Simulation summary

At the PBEsol level, ordered Hf₀.₅Zr₀.₅Si (Pmn2₁) shows a density of states N(E) averaged over approximately EF ± 0.2 eV of 0.246 states/eV per atom. According to PBE, a (11-20)-oriented surface of WC-type NbN (P-6m2) (7.4 Å film) has a density of states N(E) averaged over approximately EF ± 0.2 eV of 0.555 states/eV per atom. At the PBEsol level, a thin film exposing the (100) face of InSb (about 8 Å thick) shows a density of states N(E) averaged over approximately EF ± 0.2 eV of 0.467 states/eV per atom. According to PBE, RhCo (P-6m2) has a density of states N(E) averaged over approximately EF ± 0.2 eV of 1.098 states/eV per atom, an average electron speed at the Fermi level of 3.589 10⁵ m/s, an electron spin polarization in an energy window around EF of -22.17 % and a maximum local spin moment of 1.994 Bohr magnetons. At the PBE level, a (010)-oriented surface of β-WP₂ (22.4 Å film) shows a density of states N(E) averaged over approximately EF ± 0.2 eV of 0.288 states/eV per atom. At the PBEsol level, PdGa₂Al₂Ge (R3m) shows a density of states N(E) averaged over approximately EF ± 0.2 eV of 0.303 states/eV per atom. According to PBEsol, a (100)-oriented surface of ordered W₀.₂₅Mo₀.₇₅ (C2/m) (8.9 Å film) (remark: doubtful) has a density of states N(E) averaged over approximately EF ± 0.2 eV of 0.876 states/eV per atom. At the PBEsol level, a (110)-oriented surface of TiCoCuAl (P4mm) (9.9 Å film) shows a density of states N(E) averaged over approximately EF ± 0.2 eV of 0.789 states/eV per atom.